DFT results

When monoclinic F8 Mn4 O1 (space group Cc, No. 9) is calculated with r2SCAN+U shifted to the HSE06 gap, the refractive index n (λ → ∞) is 1.66, the ε_inf is 2.76, the refractive index n (λ = 589 nm) is 1.76, the long-wavelength birefringence is 0.182, the birefringence (λ = 589 nm) is 0.278 and the Abbe's number is 5.4.
We ran r2SCAN shifted to the HSE06 gap+SOC on rhombohedral S3 Sb1 Tl3 (space group R3m, No. 160) and found that its refractive index n (λ → ∞) is 3.08, its ε_inf is 9.46, its refractive index n (λ = 589 nm) is 3.70, its long-wavelength birefringence is 0.207, its birefringence (λ = 589 nm) is 0.174 and its optical absorption edge at 1 μm⁻¹ (direct transitions only) is 1.82 eV.